First-principles data

Ni2SbTe3 (C2/m)
functional: DFT-r2SCAN
orbital-resolved DOS at EF for Ni 3d (eV⁻¹ per Ni atom): 0.52
orbital-resolved DOS at EF for Sb 5s (eV⁻¹ per Sb atom): 0.041
orbital-resolved DOS at EF for Sb 5p (eV⁻¹ per Sb atom): 0.71
orbital-resolved DOS at EF for Te 5s (eV⁻¹ per Te atom): 0.035
orbital-resolved DOS at EF for Te 5p (eV⁻¹ per Te atom): 0.50

TiRh4Ga3 (P4/mmm)
functional: DFT-r2SCAN
volume per atom: 13.8 A^3/atom

Ag2TeS3 (Cmc21)
functional: r2SCAN+rVV10
remark: elastically unstable
second-order elastic constant C11: 41.8 GPa
second-order elastic constant C12: 30.7 GPa
second-order elastic constant C13: 16.7 GPa
second-order elastic constant C22: 65.9 GPa
second-order elastic constant C23: 31.9 GPa
second-order elastic constant C33: 43.2 GPa

CaMg8Ir4 (I4/mmm)
functional: DFT-r2SCAN
B0: 93 GPa